[r2SCAN molecular dynamics] reconstructed bare β-Si3N4(0001), one impact of a neutral 25 eV Ne atom, incident along the normal, aimed at a point 0.1 Å from the highest Si atom, on a line that passes 0.10 Å from Si 0.6 Å below the top and 1.66 Å from N at the top, slab at 0 K, at the moment of the greatest force on the projectile (remark: one trajectory, not a mean): force acting on the projectile = 59.0 eV/Å, projectile distance to the closest silicon atom = 1.13 Å, depth of the projectile relative to the highest host atom (positive below, negative above) = -0.39 Å, projectile KE = 3.55 eV